{"compound": "Ir(111)/Si-terminated 3C-SiC(111) coincidence interface containing Co", "system": "interfacial solute density of one atom per 0.77 nm², 4:3 surface cells in coincidence at 30°, SiC side strained by 1.9% and 1.9%", "method": "PBEsol", "remark": "the same calculation in r2SCAN missed its lab check; an idealized interface, with no sites tried inside the SiC; the conductor would break within itself first", "solute-induced change in the work of separation per solute atom in the Rice-Wang model, solute on the Ir side after fracture (negative = embrittling) [eV]": -0.06}
{"compound": "F-for-O substitution in amorphous In-Zn oxide with 2 In to every 1 Zn", "system": "charge +1, as a fluoride ion, with F bonded to In at 2.22 Å, In at 2.42 Å, In at 2.45 Å, In at 2.49 Å", "method": "r2SCAN", "remark": "a learned potential made the glass", "highest defect-mode frequency in the harmonic, fixed-host approximation [cm^-1]": 339, "net Bader charge of that fluorine atom [e]": -0.81}
{"compound": "reaction RuH2(PF3)4(g) + SiH3CH3(g) → RuSi(s) + 4 PF3(g) + 2 H2(g) + CH4(g)", "method": "ωB97M-V with measured sublimation enthalpies and rev-vdW-DF2's formation energy of the solid", "remark": "this method missed its lab check", "ΔH(298 K) of reaction [eV]": 0.38}
{"compound": "reaction Mo((CH3)3CN)(NH3)* → Mo((CH3)3CN)(NH2)* + H* on Mo/N-terminated β-Mo2N(001)", "method": "harmonic transition-state theory on optB88-vdW//rev-vdW-DF2", "remark": "the same calculation in rev-vdW-DF2 missed its lab check on barriers; the program warned about an electronic state", "base-10 logarithm of the forward reaction rate constant in s⁻¹ at 200 °C": 10.7, "base-10 logarithm of the forward reaction rate constant in s⁻¹ at 300 °C": 11.0, "base-10 logarithm of the forward reaction rate constant in s⁻¹ at 400 °C": 11.2, "log10 of the reverse reaction rate per site in s⁻¹ at unit coverages and 300 °C": -2.1}
{"compound": "isolated neutral Mn–Sb diatomic system", "system": "lowest electronic state found, relative to the separated-atom limit", "method": "scalar-relativistic CCSD(T)", "remark": "not checked against measurements", "interatomic potential at 1.4 Å [eV]": 31.53, "interatomic potential at 1.5 Å [eV]": 20.90, "interatomic potential at 1.6 Å [eV]": 13.90, "interatomic potential at 1.8 Å [eV]": 5.627, "interatomic potential at 2 Å [eV]": 1.845, "interatomic potential at 2.2 Å [eV]": 0.250}
{"compound": "amorphous gallium-zinc oxide (1:2 Ga:Zn)", "system": "Ga atom (neighbours O at 1.83, 1.86, 1.86 and 1.90 Å; nearest metal Ga at 3.00 Å; 2.71 Å from the defect) at interstitial H (charge 0; as H on metal; nearest metals Zn at 1.7 Å, Ga at 1.9 Å, Ga at 2.7 Å, Zn at 2.9 Å and Ga at 2.9 Å)", "method": "HSE06 on r2SCAN geometries", "remark": "a learned potential made the glass; the structure isn't a minimum in HSE06; this method's Ga and In couplings were 30 to 70% too small in two measured radicals; the isotropic part lacks core polarization; this form is never the stable one in HSE06", "⁶⁹Ga Fermi-contact hyperfine constant [MHz]": -24.6, "gallium-69 principal hyperfine value of least magnitude [MHz]": -23.8, "principal ⁶⁹Ga hyperfine coupling constant of intermediate magnitude [MHz]": -24.8, "⁶⁹Ga HFC tensor principal value of greatest magnitude [MHz]": -25.4}
{"compound": "HfO2 (amorphous) on WSe2 (monolayer)", "system": "mean line of the regular Hf atoms inside the amorphous HfO2 in a stack", "method": "HSE06 ΔSCF on HSE06+D3(BJ) geometries", "remark": "one small model of the interface", "difference of the Hf 4f binding energy from that of gaseous HfF4 (the solid's counted from the valence band maximum of monolayer WSe2, and the gas's from the vacuum level) [eV]": -9.31}
{"compound": "AlMe2(OiPr) adsorbed on bare Co(0001)", "system": "coverage 0.68 per nm², reacted: split into AlC4H10O (on Co) and CH3 (on Co), 1 Al-C bond opened", "method": "rev-vdW-DF2", "remark": "the same calculation in r2SCAN+rVV10 missed its lab check; counts from the monomer, though the vapour can be largely dimers; other products may be lower", "adsorption energy with surface reaction, referenced to the gas-phase molecule (exothermic negative) [eV]": -2.01}